Calculated properties

rSCAN gives ordered IrSi0.25Ge0.75 in Pm (remark: doubtful: it includes the strain energy of another functional's geometry) a formation enthalpy of -0.4 eV atom⁻¹.

PET-OMAD-S (machine-learned potential) predicts that B2NP in P-6m2 (remark: doubtful: it includes the strain energy of another functional's geometry) has a formation enthalpy of 0.1 eV atom⁻¹.

DFT (LDA) predicts that AuPO2 in R-3m has a formation enthalpy of -0.5 eV atom⁻¹.

DFT (PBE) predicts that Hf2Au in I4/mmm has a formation enthalpy of -0.4 eV atom⁻¹.

DFT (PBEsol) gives Hg8S2Se3Te3 in Pm a formation enthalpy of -0.2 eV atom⁻¹.

r2SCAN+rVV10 predicts that 21R-SiC in R3m (remark: doubtful: it includes the strain energy of another functional's geometry) has a formation enthalpy of -0.4 eV atom⁻¹. Measurements on SiC (phase not stated) find a formation enthalpy of -65.3 kJ/mol (298 K, marked uncertain).

DFT (LDA) predicts that SrSnNb2O6 in P4/mmm has a formation enthalpy of -2.8 eV atom⁻¹.

DFT (PBE) gives B6N3AsP2 in P31m (remark: doubtful: it includes the strain energy of another functional's geometry) a formation enthalpy of -0.1 eV atom⁻¹.

MACE-MPA-0 (machine-learned potential) predicts that fluorite-type IrO2 has a formation enthalpy of -0.6 eV atom⁻¹. As measured, IrO2 (P42/mnm) has a formation enthalpy of -241.5 kJ/mol, or -0.8343 eV/atom (298 K).

PBE+U gives BaTm2MnO5 in I4/mcm a formation enthalpy of -3.3 eV atom⁻¹.

DFT (PBE) predicts that ordered Hg0.5Zn0.5S in P2 (remark: doubtful: it includes the strain energy of another functional's geometry) has a formation enthalpy of -0.3 eV atom⁻¹.

DFT (PBEsol) predicts that Ru4GeP in P4mm has a formation enthalpy of -0.1 eV atom⁻¹.